According to PBEsol, ordered Hf0.5Ti0.5SiO4 [I-4m2, no. 119] (on the lattice of HfSnSi2O8) has a mean distance to the nearest neighbour of 1.722 Å and a mean distance from the Ti site to its 8 nearest neighbours of 2.153 Å.

According to HSE06, In2Al2BP5 [Cm, no. 8] (+2.4% biaxial strain in the (010) plane, other dimensions held) has a mean distance to the nearest neighbour of 2.286 Å, a shortest distance from B to its first shell of neighbours of 2.018 Å and a longest distance from B to its first shell of neighbours of 2.215 Å.